Calculated properties

1. CdHg2Er (Fm-3m, #225): DFT-LDA density 13.61 g/cm3, DOS at E_F 0.29 per eV per atom
2. Hf3Ge (P42/n, #86): r²SCAN density 12.47 g/cm3, E_hull (compound itself excluded from the hull) 19 meV per atom, energy of cohesion 6.26 eV atom⁻¹, DOS at E_F 0.76 per eV per atom